## amorphous In-Ga-Zn oxide (In:Ga:Zn = 2:3:1), Zn atom (bonded to 5 O at 1.92 to 2.27 Å), defect-free, quenched sample 8
r²SCAN with semicore states results
remark: such values missed their lab check; a learned potential made the glass; the sign means little, as η is near 1
QCC C_Q for Zn-67: 9.8 MHz

## clean (110) surface of tantalum, surface Ta atom (bonded to H and 10 Ta, and to Si of the adsorbate; 0.1 Å above the adsorbate-free surface's top heavy atom) beside the adsorbed product of the step SiH4 → SiH3* + H*, coverage 0.81 per nm²
r²SCAN on r²SCAN+rVV10 geometries results
remark: the product may have lower forms
Q_Bader of Ta (ground state): 0.19 e
Bader atomic charge q(Ta) in the core-hole final state, hole charge counted: -0.56 e

## the gas-phase dissociation Cr(CO)5(PH3)⁺ → Cr(CO)5⁺ + PH3
ωB97M-V//ωB97X-D3(BJ) results
remark: not checked against measurements; far from the other functionals; the double hybrid and the other functionals disagree; a ground state's spin is unsure
energy change on dissociation at 0 K: 1.60 eV

## bare silicon (100) with p(2×2) dimer buckling, one impact of a neutral 50 eV Ar atom, incident at 30° from the normal, on a line that passes 0.69 Å from Si at the top and 1.27 Å from Si 1.4 Å below the top, slab at 0 K
r²SCAN molecular dynamics results
remark: not checked against measurements; one trajectory, not a mean
kinetic energy of the reflected argon atom: 1.05 eV
final-to-initial energy ratio of scattered Ar: 2.1 %
angle between the outgoing direction of the reflected Ar and the surface normal: 25 °
Ar scattering angle on reflection (0 = undeflected): 130 °